Calculated properties

* α-Al2O3 in R-3c, C on O's site next to Ga on Al's site, charge 0, spin 1, about C1 symmetry, nucleus: O with 4 Al at 1.85 to 2.05 Å, 2.59 Å from the atom with the most spin: PBEsol on HSE06 geometries isotropic hyperfine parameter a for ¹⁷O -10.9 MHz, electron–nuclear dipolar coupling constant T for ¹⁷O (A∥ = A_iso + 2T) -4.76 MHz, ¹⁷O quadrupolar coupling constant C_Q 2.17 MHz, net spin within the atom's Voronoi cell 0.058 electrons
* baddeleyite-type hafnium oxide, substitutional Rh on the Hf site, charge -2, spin 1/2, about C1 symmetry, nucleus: O with 3 Hf at 2.10 to 2.21 Å and 1 Rh at 2.18 Å, 2.18 Å from the atom with the most spin: HSE isotropic hyperfine parameter a for ¹⁷O -17.8 MHz, electron–nuclear dipolar coupling constant T for ¹⁷O (A∥ = A_iso + 2T) -2.09 MHz, ¹⁷O quadrupolar coupling constant C_Q -2.28 MHz, EFG asymmetry parameter η 0.14, net spin within the atom's Voronoi cell 0.012 electrons, s-projected spin magnetization within the atom's PAW sphere 0.002 electrons
* monoclinic ZrO2 in P21/c, Ta on Zr's site, charge 0, spin 1/2, about C1 symmetry, nucleus: O with 1 Ta at 2.12 Å and 3 Zr at 2.16 to 2.27 Å, 2.12 Å from the atom with the most spin: DD-PBE0 on HSE06 geometries isotropic hyperfine parameter a for ¹⁷O 1.35 MHz, electron–nuclear dipolar coupling constant T for ¹⁷O (A∥ = A_iso + 2T) -3.03 MHz, net spin within the atom's Voronoi cell 0.032 electrons